Calculated properties

Compound & Space group & Functional & Computed absorption onset relative to the band gap [eV] & E$_{onset}$ (direct absorption, α = 10/μm) [eV] & Photovoltaic efficiency limit of a 0.5 μm film from direct optical transitions [%] \\
\hline
RhCuRb$_{2}$Br$_{6}$ & No. 164 & r2SCAN+rVV10 shifted to the HSE06 gap & 0.01 & 1.93 & 29.4 \\